Calculated properties

gaseous BMe(OMe)2 (name: dimethoxy(methyl)borane) was studied in binary-encounter-Bethe (BEB) theory on G0W0 levels//ωB97X-D3(BJ) (remark: not checked against measurements), where its Maxwell-averaged electron ionisation rate coefficient ⟨σv⟩ at T$_e$ = 2 eV equals 1.8e-16 m³/s, its Maxwell-averaged electron ionisation rate coefficient ⟨σv⟩ at T$_e$ = 3 eV equals 1.8e-15 m³/s, its Maxwell-averaged electron ionisation rate coefficient ⟨σv⟩ at T$_e$ = 5 eV equals 1.5e-14 m³/s and its Maxwell-averaged electron ionisation rate coefficient ⟨σv⟩ at T$_e$ = 10 eV equals 8.7e-14 m³/s. the gas-phase dissociative ionization e⁻ + SbH2(OSiMe3) → SbH(OSiMe3) + H⁺ + 2 e⁻ was studied in r2SCAN-D4//ωB97X-D3(BJ) (remark: not checked against measurements), where its thermochemical threshold at 0 K equals 16.23 eV. Within DD-PBE0 on r2SCAN geometries, an extra Ir atom in amorphous SiO2 of low density (charge 0, mean over cells) (remark: not checked against measurements; the glass is a bond-switching model) is found to have an overall barrier to travel 10 Å from the most stable position of 2.33 eV. Within LAK on r2SCAN geometries, a Zn atom (bonded to 4 O; 2.82 Å from the defect) at interstitial H (charge -1; as H on metal; nearest metals Zn at 1.7 Å, In at 2.0 Å, Zn at 2.8 Å, In at 3.3 Å and Zn at 3.4 Å) in amorphous In-Ga-Zn-O (In:Ga:Zn = 1:1:4) (remark: such values missed their lab check; a learned potential made the glass; usually not the lowest form at this charge) is found to have a nuclear quadrupole coupling constant C_Q of ⁶⁷Zn of 22.2 MHz. Within HSE06, Mg on a lattice site next to O on a lattice site (MgC–OC) in C (Fd$\bar{3}$m, no. 227) (charge +1, spin 3/2, about Cs symmetry, nucleus: C with 4 C at 1.52 to 1.55 Å, 5.38 Å from the atom with the most spin, mean of 2 alike) (remark: the ground state is unsure) is found to have a principal ¹³C hyperfine coupling constant of smallest magnitude of 7.57 MHz, an intermediate-magnitude principal value of the ¹³C hyperfine tensor of 7.67 MHz, a principal ¹³C hyperfine coupling constant of largest magnitude of 12.9 MHz and a core-polarization correction to the ¹³C Fermi-contact hyperfine coupling of -1.66 MHz. One impact of a neutral 25 eV Kr atom on clean Cu(111) surface (incident along the normal, aimed at a point 0.1 Å from the highest Cu atom, on a line that passes 0.10 Å from Cu at the top and 1.36 Å from Cu 2.1 Å below the top, slab at 0 K) was studied in r2SCAN molecular dynamics (remark: not checked against measurements; a longer run might end differently; one trajectory, not a mean), where its final number of broken substrate bonds equals 0.00. Within r2SCAN with HSE06 band edges, N on the As site (NAs) in ordered Ga$_{0.875}$Al$_{0.125}$As (F$\bar{4}$3m, no. 216) (an ordered alloy, on the 16e site with 1 Al + 3 Ga neighbours at a mean 2.45 Å) is found to have an only stable charge state q of 0.00 e. The ligand transfer F* + BBr3 → Br* + BFBr2, which hands Br to a top Si atom (originally bonded to 3 O and 1 F) on amorphous SiO2 with 4.1 F per nm² (1.45 nm² cell) was studied in rev-vdW-DF2//r2SCAN+rVV10 (remark: not checked against measurements; one patch of a glass that a learned potential made; the surface is metastable, as it has a lower form), where its energy of adsorption before the reaction step (negative if bound) equals -0.42 eV, its energy of the separated products relative to the separated reactants equals -0.04 eV, its energy of the adsorbed products relative to the separated reactants, before desorption equals -0.27 eV and its desorption energy (E$_{des}$) of the gas-phase product equals 0.23 eV. An ordered monolayer of the phosphonic acid C11H25O3P (R-PO(OH)2 → RPO3H* + ½ H2, R = undecyl) on bare Au(111) surface (3.43 molecules per nm², 1 per cell) was studied in rev-vdW-DF2 (remark: not checked against measurements; without the herringbone reconstruction), where its energy of reaction per attached molecule starting from the unfunctionalised substrate and the gas (negative if downhill) equals -1.24 eV, its area-normalized reaction energy with respect to the uncoated substrate and the vapor (negative values favorable) equals -4.3 eV/nm² and its work function of the unfunctionalized surface equals 5.46 eV. The O atom (of those within 4 Å) whose 1s level changes most at an O vacancy holding one H (charge +1) in a-In-Ga-O (cation ratio In:Ga = 1:2) was studied in HSE06 ΔSCF on r2SCAN geometries (remark: not checked against measurements; a learned potential made the glass; some sites aren't minima in HSE06; some sites include a lasting rearrangement of the glass), where its site-to-site variation (1σ) in the O 1s core-level shift across 24 sites equals 0.50 eV. an antiparallel bilayer of H-WTe2 on SnS2 in AbC BaB stacking (sites lettered from the bottom, anions in capitals, strained to a common lattice) was studied in HSE06 on r2SCAN+rVV10 geometries (remark: not checked against measurements; rough, as the gap is nearly or fully closed), where its calculated band gap equals 0.1 eV. the reaction 1/2 Al(CH3CH(CH2)CH3)3(g) + IrCl(CO)3(g) → Ir(s) + 1/2 Al(CH3CH(CH2)CH3)Cl2(g) + CH3C(CH2)CH3(g) + 3 CO(g) + 1/2 H2(g) was studied in ωB97M-V with measured sublimation enthalpies (remark: this method missed its lab check), where its change in enthalpy on reaction, ΔH, at 298 K equals 0.59 eV.